{"formula": "potassium tin sulfide (K₂Sn₂S₅)", "sg": "C2/c", "xc": "r2SCAN+rVV10", "ratio of bulk modulus to shear modulus": 1.84, "speed of sound (longitudinal) [km/s]": 3.98, "transverse acoustic velocity [km/s]": 2.24, "vm [km/s]": 2.49, "TD [K]": 250, "κph,min [W/(m K)]": 0.53}
{"formula": "lithium tin fluoride (LiSnF₃)", "sg": "R3m", "xc": "DFT-r2SCAN", "ΔE_hull [meV per atom]": 17, "cohesive energy of the solid [eV atom⁻¹]": 4.19, "calculated density [g cm⁻³]": 4.53, "DFT+SOC formation energy [eV atom⁻¹]": -2.689}
{"formula": "strontium hafnium sulfide", "sg": "P2₁/m", "xc": "DFT-r2SCAN", "computed minimum direct band gap [eV]": 1.52, "computed band gap including spin-orbit coupling [eV]": 1.33}
{"formula": "intermetallic Hf₆Rh₅Ir", "sg": "Immm", "xc": "DFT-r2SCAN", "interband contribution to ε2 at 3 eV": 8.7, "interband contribution to ε2 at 5 eV": 13}